crystal	system	theory	remark	result
clean m-HfO2(-111)	C atom (in C9H17HfN2; bonded to 3 H and N; one of 4 alike) of the adsorbed product of the step HfCp(NMe2)3 → Hf(C5H5)(NMe2)2* + NMe2*, 0.76 nm⁻² coverage	r2SCAN ΔSCF on r2SCAN+rVV10 geometries	its lab check passed, but had no case like this; the product may have lower forms	C 1s XPS peak position on a binding-energy scale zeroed at the adsorbate-free surface's vacuum level and calibrated with one measured line 290.76 eV
clean NiSi(010) slab (Miller indices referred to the Pnma cell with b shortest)	C atom (bonded to 2 H, C and Ga; one of 2 alike) of intact adsorbed GaEt3, 0.89 nm⁻² coverage	RPBE ΔSCF on r2SCAN+rVV10 geometries	its lab check passed, but had no case like this; the thin slab distorts; the surface is metastable, as it has a lower form; partly dissociated, with a bond stretched by over 18%; at best metastable, as a reacted form is lower	carbon 1s electron binding energy below the Fermi level after calibration against a single experimental peak 283.46 eV
uncovered (0001) face of ruthenium	C atom (in C2H6N; bonded to 3 H and N; C-N 1.45 Å) of the adsorbed product of the step Ta(NMe2)5 → Ta(NMe2)4* + NMe2*, 0.99 nm⁻² coverage	r2SCAN ΔSCF on r2SCAN+rVV10 geometries	its lab check passed, but had no case like this; the product may have lower forms	carbon 1s electron binding energy below the Fermi level after calibration against a single experimental peak 285.74 eV
bare RuAl(110)	C atom (in C4F3; bonded to 2 F and C) of reacted hexafluorobutadiene (split into 3 × F (on Al and Ru) and C4F3 (on Al and Ru)), coverage 1.00 per nm²	r2SCAN ΔSCF on r2SCAN+rVV10 geometries	its lab check passed, but had no case like this; other products may be lower	carbon 1s electron binding energy below the Fermi level after calibration against a single experimental peak 288.07 eV
uncovered (111) face of copper	C atom (in CO; bonded to O, and to 3 Cu of the surface) of the adsorbed product of the step Mo(CO)6 → Mo(CO)5* + CO*, 1.14 nm⁻² coverage	RPBE ΔSCF on r2SCAN+rVV10 geometries	its lab check passed, but had no case like this; the product may have lower forms	carbon 1s electron binding energy below the Fermi level after calibration against a single experimental peak 285.51 eV
α-cristobalite SiO2(101) with 4.9 single silanols per nm²	C atom (in C5H13O2Si; bonded to 3 H and C) of the adsorbed product of the step O-H* + Si(nPr)(OMe)3 → O-Si(nPr)(OMe)2* + MeOH, coverage 0.61 per nm²	HSE06 ΔSCF on r2SCAN+rVV10 geometries	its lab check passed, but had no case like this; the product may have lower forms	C 1s XPS peak position on a binding-energy scale zeroed at the adsorbate-free surface's vacuum level and calibrated with one measured line 290.22 eV
uncovered (110) face of molybdenum	C atom (in C6H14N; bonded to 3 H and C; one of 4 alike) of the adsorbed product of the step SiH3(NiPr2) → SiH3* + NiPr2*, 0.89 nm⁻² coverage	r2SCAN ΔSCF on r2SCAN+rVV10 geometries	its lab check passed, but had no case like this; the product may have lower forms	carbon 1s electron binding energy below the Fermi level after calibration against a single experimental peak 285.00 eV
clean TiN(100)	C atom (bonded to 3 H and C; one of 2 alike) of intact adsorbed acetone, 0.86 nm⁻² coverage	RPBE ΔSCF on r2SCAN+rVV10 geometries	its lab check passed, but had no case like this; the hole is probably overscreened in this small cell	carbon 1s electron binding energy below the Fermi level after calibration against a single experimental peak 284.90 eV